Simulation summary

When KEuPdO3 (C2/m) is calculated with DFT (r2SCAN), the rms displacement at 298 K (Pd, a) is 0.064 Å, the rms displacement at 298 K (Pd, b) is 0.057 Å, the rms displacement at 298 K (Pd, c) is 0.084 Å, the rms displacement at 298 K (O, a) is 0.089 Å, the rms displacement at 298 K (O, b) is 0.086 Å and the rms displacement at 298 K (O, c) is 0.114 Å.